| crystal | case | method | remark | height of the Ge valence band maximum above that of amorphous Al$_2$O$_3$ [eV] | conduction band offset, E$_C$(a-Al$_2$O$_3$) − E$_C$(Ge) [eV] |
|---|---|---|---|---|---|
| Al$_2$O$_3$ on (001)-oriented germanium | interface 1, the upper (001) face of Ge against Al2O3 | HISS | one small model of the interface; the same calculation in HSE06 missed its lab check | 2.70 | 2.88 |